According to DFT (PBEsol), Ag5Au2 [C2/m] (+2% biaxial strain in the (100) plane) has an average DOS within approximately ±0.2 eV of the Fermi level of 0.263 states/eV per atom, a strain energy of 4.794 meV per atom and an average in-plane stress (σxx + σyy)/2 (tensile > 0) of 2.346 GPa.
At the DFT (LDA) level, BaCu4P2 [R-3m] shows an average DOS within approximately ±0.2 eV of the Fermi level of 0.259 states/eV per atom.
At the DFT (LDA) level, Sn4Ge3Si3 [Imm2] ((001) plane strained biaxially by -1.5%) shows an average DOS within approximately ±0.2 eV of the Fermi level of 0.043 states/eV per atom, a strain energy of 4.238 meV per atom and an average in-plane stress (σxx + σyy)/2 (tensile > 0) of -1.808 GPa.
At the BEEF-vdW level, Mg3VNi4 [R-3m] shows an average DOS within approximately ±0.2 eV of the Fermi level of 0.805 states/eV per atom.
According to BEEF-vdW, Sr2Ag2PSb [P-6m2] ((10-10) plane strained biaxially by +1.5%) has an average DOS within approximately ±0.2 eV of the Fermi level of 0.039 states/eV per atom.
At the WC level, Ta4Rh [I4/m] ((001) plane strained biaxially by +3%) shows an average DOS within approximately ±0.2 eV of the Fermi level of 0.879 states/eV per atom.
According to DFT (PBEsol), CoNiCu2 [P-6m2] has an average DOS within approximately ±0.2 eV of the Fermi level of 0.948 states/eV per atom, a spin polarization ratio near the Fermi energy of -49.51 % and a largest single-site spin moment (m_max) of 1.632 μ_B.
According to DFT (LDA), Hf5Ta [P-62m] has an average DOS within approximately ±0.2 eV of the Fermi level of 1.286 states/eV per atom.
According to v2-sregTM, WCo7 [Fm-3m] (+2% biaxial strain in (001), no Poisson relaxation) has an average DOS within approximately ±0.2 eV of the Fermi level of 0.861 states/eV per atom, a spin polarization ratio near the Fermi energy of -73.31 % and a largest single-site spin moment (m_max) of 2.040 μ_B.
At the OFR2 level, LuNiSi [I4_1md] shows an average DOS within approximately ±0.2 eV of the Fermi level of 0.621 states/eV per atom.
According to PBEsol+D3(BJ), Ag4Sn [C2/m] (remark: doubtful) has an average DOS within approximately ±0.2 eV of the Fermi level of 0.268 states/eV per atom.
At the rev-vdW-DF2 level, Ga2NP [Pmma] (remark: doubtful: the cells may differ in a second way, such as a distortion that only some of them made, so their differences needn't come from the stated change) shows an average DOS within approximately ±0.2 eV of the Fermi level of 0.102 states/eV per atom.
According to DFT (r2SCAN), AuPd2InSn4 [P-3m1] has an average DOS within approximately ±0.2 eV of the Fermi level of 0.376 states/eV per atom.
According to DFT (PBEsol), Bi3Sb2Se2 [C2/m] has an average DOS within approximately ±0.2 eV of the Fermi level of 0.312 states/eV per atom.
At the r²SCAN+D3(BJ) level, Nb3Si2 [P4/mbm] shows an average DOS within approximately ±0.2 eV of the Fermi level of 0.636 states/eV per atom.
According to vdW-DF-cx, Zr2Au2C [R-3m] has an average DOS within approximately ±0.2 eV of the Fermi level of 0.465 states/eV per atom.